DFT results

r2SCAN+rVV10 run on Ba2HOBr (P3m1, No. 156), 600 K finished: median free path (heat carriers) = 11 nm, median speed (heat carriers) = 1.6 km/s, median lifetime (heat carriers) = 6.1 ps
r2SCAN+rVV10 run on CsAgO (I4/mmm, No. 139), 300 K finished: median free path (heat carriers) = 17 nm, median speed (heat carriers) = 1.3 km/s, median lifetime (heat carriers) = 12 ps